First-principles data

With HSE06 on r²SCAN+rVV10 geometries, we obtain for a vacuum-separated Hf0.5Zr0.5O2 (100) slab containing 8 cation planes and constructed from the tetragonal structure (space group P42/nmc) (orientation given in the axes of a 3.6 × 3.6 × 5.2 Å cell, Hf planes alternating with Zr planes, both faces clean) (remark: not checked against measurements; it may have no barrier to the lower form; only metastable; the k-mesh can miss a band edge) an electron affinity (from the bulk band edge, mean of both faces) of 1.98 eV.